DFT results

At the r²SCAN level, Ni<sub>8</sub>Ru in #139 shows a formation energy per atom of 0.04 eV atom⁻¹.
According to r²SCAN, Ca<sub>2</sub>Cu<sub>4</sub>Ga<sub>3</sub>Sn in #115 has a formation energy per atom of -0.33 eV atom⁻¹.
According to r²SCAN, Mg6In2N in P4/mmm has a formation energy per atom of -0.31 eV atom⁻¹.
At the r2SCAN+rVV10 level, HgAlCl<sub>5</sub> in #2 shows a formation energy per atom of -1.37 eV atom⁻¹.
At the r²SCAN level, Na<sub>3</sub>LiAg<sub>4</sub>Cl<sub>8</sub> in #166 shows a formation energy per atom of -1.35 eV atom⁻¹.
According to r²SCAN, Ba2GaAl4Si3 in P-4m2 has a formation energy per atom of -0.30 eV atom⁻¹.
According to r²SCAN, Y<sub>2</sub>Ni<sub>2</sub>Pd in #71 has a formation energy per atom of -0.52 eV atom⁻¹.
According to r²SCAN, CaBe2Ge2-type HoIr<sub>2</sub>Si<sub>2</sub> has a formation energy per atom of -1.15 eV atom⁻¹.
According to r²SCAN, BaH<sub>4</sub>I<sub>2</sub>O<sub>10</sub>·2H<sub>2</sub>O in #15 has a formation energy per atom of -0.95 eV atom⁻¹.
At the r2SCAN+rVV10 level, AuSnTe in #198 shows a formation energy per atom of -0.20 eV atom⁻¹.
At the r²SCAN level, V3B3C in Cmcm shows a formation energy per atom of -0.77 eV atom⁻¹.
According to r²SCAN, MnRu<sub>5</sub>Al<sub>4</sub> in #123 has a formation energy per atom of -0.60 eV atom⁻¹.
At the r²SCAN level, Nb<sub>3</sub>Ru<sub>3</sub>Pd<sub>2</sub> in #47 shows a formation energy per atom of -0.25 eV atom⁻¹.
At the r2SCAN+rVV10 level, antifluorite Rb<sub>2</sub>O in #225 shows a formation energy per atom of -1.12 eV atom⁻¹. Measurements on it find a formation enthalpy of -82.9 kcal/mol (298 K).
According to r²SCAN, Ca<sub>7</sub>RhN<sub>6</sub> in #72 has a formation energy per atom of -0.77 eV atom⁻¹.
At the r²SCAN level, Cu4Sn7S16 in R3m shows a formation energy per atom of -0.46 eV atom⁻¹.
At the r²SCAN level, RbNaCN2 in P2/c shows a formation energy per atom of -0.52 eV atom⁻¹.
According to r2SCAN+rVV10, Sr2Mg2Sb3 in C2/m has a formation energy per atom of -0.98 eV atom⁻¹.
According to r2SCAN+U, LiMoF<sub>4</sub> in #14 has a formation energy per atom of -2.91 eV atom⁻¹.
According to r²SCAN, YPtSn in #62 has a formation energy per atom of -1.17 eV atom⁻¹.
According to r2SCAN+U, Rb<sub>2</sub>NpSi<sub>3</sub>O<sub>9</sub> in #176 has a formation energy per atom of -3.09 eV atom⁻¹.
At the r2SCAN+U+rVV10 level, Cs2NaCrCl6 in P-3m1 shows a formation energy per atom of -1.97 eV atom⁻¹.
At the r²SCAN level, BaMgSn<sub>3</sub> in #107 shows a formation energy per atom of -0.43 eV atom⁻¹.
At the r²SCAN level, Sc<sub>8</sub>FeGa<sub>2</sub> in #12 shows a formation energy per atom of -0.25 eV atom⁻¹.
At the r2SCAN+U level, TlU(PO<sub>4</sub>)<sub>2</sub> in #164 shows a formation energy per atom of -2.62 eV atom⁻¹.
According to r²SCAN, UCu<sub>2</sub>As<sub>2</sub> in #164 has a formation energy per atom of -0.56 eV atom⁻¹.
According to r²SCAN, Yb<sub>2</sub>O<sub>2</sub>(CO<sub>3</sub>) in #63 has a formation energy per atom of -2.77 eV atom⁻¹.
According to r²SCAN, UIrGe in #62 has a formation energy per atom of -0.76 eV atom⁻¹.
At the r²SCAN level, K6CdF12 in R-3 shows a formation energy per atom of -2.27 eV atom⁻¹.
At the r²SCAN level, MoNi<sub>3</sub>Zn<sub>2</sub> in #123 shows a formation energy per atom of -0.16 eV atom⁻¹.
At the r²SCAN level, La2Ni4InGe3 in P-4m2 shows a formation energy per atom of -0.62 eV atom⁻¹.
At the r²SCAN level, Ag<sub>5</sub>SeF<sub>4</sub> in #87 shows a formation energy per atom of -0.97 eV atom⁻¹.